| crystal | space group | theory | result |
|---|---|---|---|
| MgB2O4 | C2/c | r2SCAN, harmonic | lowest optical phonon at Γ (negative if imaginary) by r2SCAN 231 cm⁻¹; highest phonon at Γ without the LO shift by r2SCAN 1144 cm⁻¹; lowest phonon among the waves that double the cell (negative if imaginary) by r2SCAN 95 cm⁻¹; most imaginary phonon (negative, or 0 if there is none) by r2SCAN 0 cm⁻¹; top of the phonon spectrum by r2SCAN 1284 cm⁻¹; mean phonon frequency by r2SCAN 625 cm⁻¹ |
| HgCdSeS | R3m | r2SCAN, harmonic | lowest optical phonon at Γ (negative if imaginary) by r2SCAN 27 cm⁻¹; highest phonon at Γ without the LO shift by r2SCAN 247 cm⁻¹; lowest phonon among the waves that double the cell (negative if imaginary) by r2SCAN 15 cm⁻¹; most imaginary phonon (negative, or 0 if there is none) by r2SCAN 0 cm⁻¹; top of the phonon spectrum by r2SCAN 273 cm⁻¹; mean phonon frequency by r2SCAN 132 cm⁻¹ |
| hexagonal Y2InS | P63/mmc | r2SCAN, harmonic | lowest optical phonon at Γ (negative if imaginary) by r2SCAN 60 cm⁻¹; highest phonon at Γ without the LO shift by r2SCAN 301 cm⁻¹; lowest phonon among the waves that double the cell (negative if imaginary) by r2SCAN -25 cm⁻¹; most imaginary phonon (negative, or 0 if there is none) by r2SCAN -25 cm⁻¹; top of the phonon spectrum by r2SCAN 311 cm⁻¹ |
| monoclinic Y3Se2S2 | C2/m | r2SCAN, harmonic | lowest optical phonon at Γ (negative if imaginary) by r2SCAN 89 cm⁻¹; highest phonon at Γ without the LO shift by r2SCAN 295 cm⁻¹; lowest phonon among the waves that double the cell (negative if imaginary) by r2SCAN 41 cm⁻¹; most imaginary phonon (negative, or 0 if there is none) by r2SCAN 0 cm⁻¹; top of the phonon spectrum by r2SCAN 295 cm⁻¹; mean phonon frequency by r2SCAN 171 cm⁻¹ |